Computed values

With WC, we obtain for Li incorporated on the Ag sublattice in Cu₂Ag [P3̄m1, trigonal] (on 1 of 9 sublattice sites) (remark: doubtful) a DOS within ~0.4 eV of E_F of 0.305 states/eV per atom.
With DFT (LDA), we obtain for I incorporated on the S sublattice (site 3 of 4) in ordered Zr₀.₅Ti₀.₅SeS [P3m1, trigonal] (on 1 of 12 sublattice sites) a DOS within ~0.4 eV of E_F of 0.300 states/eV per atom.
Calculations on Sb incorporated on the Ni sublattice in Al₂NiO₄ [Fd3̄m, cubic] (on 1 of 4 sublattice sites) with DFT-r2SCAN yield a DOS within ~0.4 eV of E_F of 0.170 states/eV per atom, an electron spin polarization in an energy window around E_F of -100 %, a total magnetization of the cell of 5 μ_B and a maximum site-projected spin moment of 1.452 μ_B.
Calculations on Bi incorporated on the Si sublattice in MoSi [P2₁3, cubic] (x_Bi = 12.5%) with DFT-PBEsol yield a DOS within ~0.4 eV of E_F of 0.618 states/eV per atom.
With PBE+D3, we obtain for Pb substituting for Sn (site 3 of 6) in AuCuSn2 [P3m1] (16.7% Pb) a DOS within ~0.4 eV of E_F of 0.339 states/eV per atom.
With WC, we obtain for Hf incorporated on the La sublattice in SnLaLiP₂ [Pmmm, orthorhombic] (x_Hf = 25%) a DOS within ~0.4 eV of E_F of 0.347 states/eV per atom.
Calculations on ordered HfS₁.₅Te₀.₅ [P3m1, trigonal] with DFT (LDA) (remark: doubtful) yield a DOS within ~0.4 eV of E_F of 0.188 states/eV per atom.
Calculations on Li at a substitutional site in bcc Nb (on 1 of 32 sublattice sites) with DFT (LDA) (remark: doubtful) yield a DOS within ~0.4 eV of E_F of 1.220 states/eV per atom.
With DFT-PBE, we obtain for Sb incorporated on the Sn sublattice (site 2 of 3) in ordered Sn₀.₅Ge₀.₅ [P3m1, trigonal] (on 1 of 12 sublattice sites) a DOS within ~0.4 eV of E_F of 0.175 states/eV per atom.
Calculations on Si incorporated on the P sublattice in ordered In₀.₅Ga₀.₅P₀.₅Sb₀.₅ [P3m1, trigonal] (ε_biaxial = +2%, strain plane (0001) in the ordered-cell basis, Si doping level 25%) with DFT-PBE yield a DOS within ~0.4 eV of E_F of 0.206 states/eV per atom.
Calculations on Al₂VTi₃C₂ [P3m1, trigonal] with r2SCAN+rVV10 yield a DOS within ~0.4 eV of E_F of 0.418 states/eV per atom.
With DFT-PBE, we obtain for a neutral Ta-on-V antisite in Ta2VB6 [R-3m] (36-atom cell) a DOS within ~0.4 eV of E_F of 0.376 states/eV per atom.